First-principles data

We ran r2SCAN+rVV10 on ZrTi3S6O2 [Amm2] (remark: doubtful: it includes the strain energy of another functional's geometry) and found that its alloy formation enthalpy from the Cmmm parent compounds ZrTi3O8 and ZrTi3S8 is 93.94 meV atom⁻¹.
We ran PBEsol on ZrTi3S5O3 [Amm2] (remark: doubtful: the cell and its end members may not have kept one structure) and found that its alloy formation enthalpy from the Cmmm parent compounds ZrTi3O8 and ZrTi3S8 is 122.3 meV atom⁻¹.